Calculated properties

* cubic copper (Cu) in Fm-3m, substitutional Ta-Cl pair (both on Cu sites), 108-site supercell, 4.01 Å apart, on lattice sites 3.57 Å apart, sharing no host neighbours: RPBE on rescaled r2SCAN geometries (remark: the same calculation in r2SCAN missed its lab check on indium's pairs in Cu and Ag; the interaction reaches far, so further shells and periodic images may matter) binding energy (positive if they attract) -0.105 eV